With LAK on r2SCAN geometries, we obtain for a Ga atom (bonded to 4 O at 1.83 to 1.87 Å) in amorphous phase of InGaZnO₄ (3 K/ps quench) (no defects, quench #4) (remark: such values missed their lab check; a learned potential made the glass) a quadrupole coupling C_Q of ⁷¹Ga of 7.9 MHz. Calculations on a Ga atom (bonded to 4 O; 3.48 Å from the defect) at an O vacancy holding one H (charge -1; as H on metal; the missing O was bonded to 1 Ga and 2 Zn; nearest metals Zn at 2.0 Å, Zn at 2.0 Å, Ga at 2.1 Å, In at 2.6 Å and Ga at 3.3 Å) in amorphous InGaZnO_x (In/Ga/Zn molar ratio 5/1/3) with HSE06 on r2SCAN geometries (remark: such values missed their lab check; a learned potential made the glass; metals trap two of the electrons, and in HSE06 such forms are almost never as stable as charge +1) yield a quadrupole coupling C_Q of ⁷¹Ga of 17.7 MHz. Calculations on a Ga atom (bonded to 4 O; 3.00 Å from the defect) at interstitial H (charge +1; as a hydroxyl; nearest metals Ga at 2.4 Å, In at 2.7 Å, Ga at 3.0 Å, Ga at 3.0 Å and In at 3.1 Å) in non-crystalline In-Ga oxide of metal composition In:Ga = 1:1 with LAK on r2SCAN geometries (remark: such values missed their lab check; a learned potential made the glass) yield a quadrupole coupling C_Q of ⁷¹Ga of 19.1 MHz. With HSE06 on r2SCAN geometries, we obtain for a Ga atom (bonded to 5 O; to 4 O without the defect; 2.39 Å from the defect) at interstitial H (charge -1; as a hydroxyl; nearest metals Ga at 2.4 Å, Zn at 2.6 Å, Ga at 2.6 Å, Ga at 2.6 Å and In at 2.9 Å) in amorphous InGaZnO_x (In/Ga/Zn molar ratio 2/1/1) (remark: such values missed their lab check; a learned potential made the glass; the structure isn't a minimum in HSE06; metals trap two of the electrons, and in HSE06 such forms are almost never as stable as charge +1; includes a lasting rearrangement of the glass) a quadrupole coupling C_Q of ⁷¹Ga of 23.1 MHz.